DFT results

Formula & Symmetry & System & Theory & Remark & Formation energy [eV/atom] \\
\hline
Ta3Ir5 & Pbam & - & LDA & doubtful: it includes the strain energy of another functional's geometry & -0.59 \\
IrO$_{12}$Sc$_6$ & R$\bar{3}$, no. 148 & - & PBEsol & - & -3.01 \\
Ba2AuCu & Fm-3m & - & r2SCAN & - & -0.34 \\
I$_2$PdSe$_6$ & P$\bar{1}$, no. 2 & nanosheet, 1-layer & r2SCAN+D3(BJ) & - & -0.09 \\
B$_3$InN$_4$ & P3m1, no. 156 & - & r2SCAN & - & -0.35 \\
Fe2Co5RuGa8 & I4/mmm & - & PBEsol & - & -0.29 \\
Ge$_2$Pt$_3$SiTi$_3$ & P$\bar{6}$2m, no. 189 & - & HSE06 & doubtful: it includes the strain energy of another functional's geometry & -0.94 \\
ordered Ba$_{0.25}$Sr$_{0.75}$Ir & Pm, no. 6 & - & PBEsol & - & -0.16 \\